Simulation summary

fluorine-terminated m-HfO2(001) with a bridging F density of 7.6 nm⁻², F atom (in F5Mo; bonded to Mo; F-Mo 1.85 Å) of reacted MoF6 (split into F5Mo (on Hf and O) and F (on Hf)), at a coverage of 0.95/nm² / r2SCAN+rVV10 (remark: one of several forms of this termination; the surface is metastable, as it has a lower form; other products may be lower) / height h above the top non-H atom of the adsorbate-free slab 3.3 Å
Ru(0001) fully covered with fcc-site H, O atom (in C8H21HfO4; bonded to C and Hf; O-C 1.40 Å, O-Hf 1.91 Å) of reacted Hf(OEt)4 (turned into C8H21HfO4 (with H from the slab, on Ru)), at a coverage of 0.63/nm² / r2SCAN+rVV10 (remark: other products may be lower) / height h above the top non-H atom of the adsorbate-free slab 3.1 Å
uncovered (111) face of aluminum, F atom (in F3S, which has no bond to the surface; bonded to S; F-S 1.58 Å; one of 2 alike) of reacted SF6 (split into F3S (with no bond to the surface) and 3 × F (on Al)), at a coverage of 0.91/nm² / r2SCAN+rVV10 (remark: other products may be lower) / height h above the top non-H atom of the adsorbate-free slab 3.2 Å